rev-vdW-DF2 predicts that PF₂ on Co/Si-terminated CoSi₂(110) has a smallest bond length between P of the adsorbate and Co of the surface of 2.09 Å, a smallest bond length between P of the adsorbate and Si of the surface of 2.28 Å and an intramolecular F–P bond length of the adsorbed species of 1.60 Å.